Calculated properties

PBEsol run on orthorhombic Fe3Ni5 (space group Cmmm, No. 65) finished: magnetic moment = 1.38 μB/atom
HSE12 run on CsSrSbBr6 (space group P312), (11-20) surface, 3.8 Å film (remark: doubtful: the cells may differ in a second way, such as a distortion that only some of them made, so their differences needn't come from the stated change) finished: calculated band gap = 3.27 eV
PBEsol run on cubic Rb2SeCl6 (space group Fm-3m, No. 225), neutral rubidium vacancy defect (VRb), 36-atom host supercell finished: net spin moment of the cell = 0.999 μB, largest spin moment on one atom = 0.034 μB
r2SCAN run on orthorhombic InAl5P6 (space group C222, No. 21), neutral aluminum vacancy defect (VAl) (site 3 of 3), 24-atom host supercell (remark: doubtful: the moment doesn't fit the electron count, so bands are partly filled on this k-mesh) finished: net spin moment of the cell = 1.667 μB, largest spin moment on one atom = 0.251 μB
r2SCAN run on rhombohedral Ta3V3Si2 (space group R32, No. 155) finished: bulk modulus = 202 GPa
MACE-MPA-0 (machine-learned potential) run on rhombohedral Na2Sc2Ti3SnO12 (space group R3, No. 146) finished: elastic constant C44 = 51.51 GPa, highest zone-centre vibration of the computed cell = 768.8 cm⁻¹, energy of mixing from NaScTi2O6 and NaScSn2O6 in the R3 structure = 15.87 meV/atom, Poisson's ratio (Hill average) = 0.290, longitudinal speed of sound in a polycrystal = 6.971 km/s, transverse speed of sound in a polycrystal = 3.791 km/s
r2SCAN run on monoclinic YWN3 (space group C2/c, No. 15), (001) facet, 5.8 Å thick finished: surface energy = 1.46 J/m2
r2SCAN run on Pd3Au3Cu2 (space group Immm) finished: lattice constant a = 3.948 Å, lattice constant b = 4.030 Å, lattice constant c = 15.09 Å, density = 14.35 g/cm³, mean distance to the nearest neighbour = 2.668 Å, shortest distance between two atoms = 2.612 Å
MS-PBEl run on orthorhombic La5Ru2Zn (space group Fmmm, No. 69) finished: density of states within about 0.4 eV of the Fermi level = 0.922 states/eV per atom
HISS run on hexagonal MgTi4InN2 (space group P-6m2, No. 187) finished: calculated band gap = 0.00 eV
EAM (force field) run on orthorhombic Co4Ni3 (space group Immm, No. 71) (remark: without LO-TO splitting) finished: highest zone-center phonon = 323 cm-1
TM run on trigonal Ba3ScZr2O9 (space group P-3m1, No. 164), calcium incorporated on the barium sublattice (CaBa) (site 2 of 2), 1 in every 6 substituted finished: density of states within about 0.4 eV of the Fermi level = 0.670 states/eV per atom